Calculated properties

We ran DFT (r2SCAN) on ordered Ta0.5Nb0.5Mo6 [R-3] (+1.5% (0001) biaxial strain, out-of-plane dimension fixed) and found that its average nearest-neighbor distance is 2.746 Å, its distance from tantalum to the closest atom in its first coordination shell is 2.751 Å and its maximum distance from Ta to its first-shell neighbors is 2.801 Å. When BaPtN [P42/mmc] (+6.75% shear strain between [100] and [001]) is calculated with DFT (r2SCAN), the average nearest-neighbor distance is 2.221 Å, the distance from nitrogen to the closest atom in its first coordination shell is 1.931 Å and the maximum distance from N to its first-shell neighbors is 1.932 Å. When Co3FePt3 [R3m] (cell parameters taken from FeCo3Ni3) is calculated with DFT-PBEsol, the average nearest-neighbor distance is 2.394 Å and the mean distance between the platinum site and the 12 closest atoms is 2.472 Å. We ran DFT (r2SCAN) on Al3Au2GaV2 [Fmmm] (cell parameters taken from Ti2Au2Al3Ga) and found that its average nearest-neighbor distance is 2.775 Å and its mean distance between the vanadium site and the 12 closest atoms is 2.814 Å. When Hf6Al2O [P-3m1] (on the lattice of Ti6Al2O) is calculated with DFT (r2SCAN), the average nearest-neighbor distance is 2.277 Å and the average first-shell bond length around the Hf site is 2.122 Å. We ran DFT-PBEsol on CoPdPt4 [Pmmm] (cell parameters taken from PdCoNi4) and found that its average nearest-neighbor distance is 2.459 Å and its mean distance between the platinum site and the 12 closest atoms is 2.510 Å. We ran DFT (r2SCAN) on Mg2O3Pd [Immm] (shear strain of +2.25% between the [100] and [010] directions) and found that its average nearest-neighbor distance is 2.087 Å, its distance from oxygen to the closest atom in its first coordination shell is 2.056 Å and its maximum distance from O to its first-shell neighbors is 2.282 Å. When CoPtTiZn [F-43m] (cell parameters taken from TiCoNiZn) is calculated with DFT (r2SCAN), the average nearest-neighbor distance is 2.503 Å and the mean distance between the platinum site and the 8 closest atoms is 2.503 Å. We ran DFT-PBEsol on Cu12Zn3Sn [P4/mmm] (on the lattice of Ag12Zn3Sn) and found that its average nearest-neighbor distance is 2.635 Å and its mean distance between the copper site and the 12 closest atoms is 2.863 Å. We ran DFT (r2SCAN) on Nb2Ga [I4/mmm] (on the lattice of Nb2Sn) and found that its average nearest-neighbor distance is 2.930 Å and its mean distance between the gallium site and the 10 closest atoms is 2.956 Å. When Ge5Pb3 [R3m] (cell parameters taken from Sn3Ge5) is calculated with DFT (r2SCAN), the average nearest-neighbor distance is 2.543 Å and the mean distance between the lead site and the 4 closest atoms is 2.786 Å. When GePb7Sn8 [P-4] (-2.4% (110) biaxial strain, out-of-plane dimension fixed) is calculated with DFT (r2SCAN), the average nearest-neighbor distance is 2.804 Å, the distance from lead to the closest atom in its first coordination shell is 2.733 Å and the maximum distance from Pb to its first-shell neighbors is 2.936 Å. We ran DFT-PBEsol on Al2CaPt [Cmcm] (cell parameters taken from BaPtAl2) and found that its average nearest-neighbor distance is 2.745 Å and its mean distance between the calcium site and the 15 closest atoms is 3.624 Å. When KBaP [F-43m] (+2.4% biaxial strain in the (110) plane, other dimensions held) is calculated with hybrid DFT (HSE06), the average nearest-neighbor distance is 3.334 Å, the distance from barium to the closest atom in its first coordination shell is 3.332 Å and the maximum distance from Ba to its first-shell neighbors is 3.382 Å. We ran DFT (r2SCAN) on Ag5Mg4Zr [P4/mmm] (+1% (110) biaxial strain, out-of-plane dimension fixed) and found that its average nearest-neighbor distance is 2.881 Å, its distance from silver to the closest atom in its first coordination shell is 2.865 Å and its maximum distance from Ag to its first-shell neighbors is 3.586 Å. We ran DFT (r2SCAN) on Al6NbZr [Amm2] (cell parameters taken from ZrNbZn6) and found that its average nearest-neighbor distance is 2.767 Å and its mean distance between the aluminum site and the 12 closest atoms is 2.805 Å.